CaTiPb2O6 (P4mm, No. 99) by WC (remark: doubtful: it includes the strain energy of another functional's geometry) -> formation energy per atom -2.04 eV/atom
SrPdBr6 (R-3, No. 148), +1% [1-100] uniaxial strain by mTASK -> calculated energy gap 1.49 eV
NiAg3 (I4/mmm) by rMS-RPBEl -> atomic volume 15.5 Å^3/atom
InSbSSe2 (P3m1), -1% uniaxial strain along [11-20] by rev-vdW-DF2 -> calculated energy gap 0.33 eV